Computed values

An O atom (neighbours Zn at 1.95 Å (which has 4 O), Zn at 2.13 Å (4 O), In at 2.18 Å (5 O), In at 2.30 Å (6 O); 2.21 Å from the defect) at an O vacancy (charge +2; the missing O was bonded to 1 In and 4 Zn; nearest metals Zn at 2.0 Å, Zn at 2.0 Å, In at 2.3 Å, Zn at 2.8 Å and Zn at 2.9 Å) in amorphous In-Zn oxide (In:Zn = 1:3) was studied in LAK on r2SCAN geometries (remark: such values missed their lab check; a learned potential made the glass), where its nuclear quadrupole coupling constant C_Q of ¹⁷O equals 2.39 MHz and its EFG tensor asymmetry equals 0.62. the surface reaction CH3OH(a) → CH3(a) + OH(a) on (Sc,Si)-terminated ScSi(010) in the c < a < b axis convention was studied in optB88-vdW//rev-vdW-DF2 (remark: the same calculation in rev-vdW-DF2 missed its lab check; the program warned about an electronic state), where its Ea from the adsorbed reactant equals 0.78 eV. An ordered alloy with phosphorus at a site fraction x = 1/8 on the nitrogen sublattice of aluminium nitride (AlN) (space group P63mc) (B4 parent lattice, cell formula Al8N7P, cell symmetry P3m1, total charge 0, tensile axis [0001], uniaxial stress conditions) was studied in r2SCAN, where its transverse strain perpendicular to the loading direction and to [2-1-10] at 11.9% tensile strain equals -1.5 % and its transverse strain perpendicular to the loading direction and to [2-1-10] at 12.5% tensile strain equals -1.5 %. Within CCSD(T)//ωB97X-D3(BJ), the reaction CHF2CHF2(g) + e⁻ → CHF2CF2⁺(g) + H⁻(g) + e⁻ (parent molecule: 1,1,2,2-tetrafluoroethane) (remark: not checked against measurements) is found to have a thermochemical threshold at 0 K of 12.60 eV. a 5-layer stack of WSe2 in AbA CaC AcA CaC AbA stacking (sites lettered from the bottom, anions in capitals) was studied in HSE06 on r2SCAN+rVV10 geometries (remark: not checked against measurements), where its calculated bandgap equals 1.62 eV. An O atom (bonded to 1 In, 1 Ga and 2 Zn; 2.71 Å from the defect) at an O vacancy holding one H (charge -1; as H on metal; the missing O was bonded to 1 Ga and 2 Zn; nearest metals Ga at 1.8 Å, Zn at 2.1 Å, In at 2.5 Å, Zn at 3.0 Å and Zn at 3.4 Å) in amorphous-phase InGaZnO4 was studied in r2SCAN (remark: such values missed their lab check; a learned potential made the glass; metals trap two of the electrons, and in HSE06 such forms are almost never as stable as charge +1; includes a lasting rearrangement of the glass), where its nuclear quadrupole coupling constant C_Q of ¹⁷O equals 1.93 MHz and its EFG tensor asymmetry equals 0.72. Within r2SCAN+rVV10, MeSH adsorbed on bare Cu2O(111) (adsorbed as the whole molecule, 0.81 per square nanometre) is found to have a deformation energy of the surface of 0.37 eV, a ΔE_def of the adsorbate of 0.02 eV, an interaction energy of the deformed adsorbate and surface of -1.95 eV, a nonlocal dispersion contribution to the adsorption energy of -0.25 eV, an adsorption ΔZPE of 0.06 eV and a highest adsorbate harmonic frequency of 3155 cm-1. The reaction [O]* + Mo(CO)6 → [O]Mo(CO)5* + CO at a full inhibitor layer of butanoic acid (bound by nPrCOOH → C4H7O* + O* + ½ H2; 3.9 per nm²) on clean Mo(110) (A = 1.54 nm², P = 10 Pa) was studied in transition-state theory on optB88-vdW//r2SCAN+rVV10 (remark: not checked against measurements; an unconfirmed saddle; the separated products may be too high; with estimated vibrations), where its log10(r_net / s⁻¹) per site at 150 °C, competing reactions neglected equals -18.5, its log10(r_net / s⁻¹) per site at 250 °C, competing reactions neglected equals -15.7 and its log10(r_net / s⁻¹) per site at 350 °C, competing reactions neglected equals -13.7.